First-principles data

* SrInP (P4/nmm): r2SCAN average DOS within approximately ±0.4 eV of the Fermi level 0.244 states/eV per atom, G_VRH 26.16 GPa, VRH-averaged elastic modulus E 64.00 GPa, elastic tensor component C11 74.93 GPa, elastic tensor component C12 30.31 GPa, elastic tensor component C13 11.59 GPa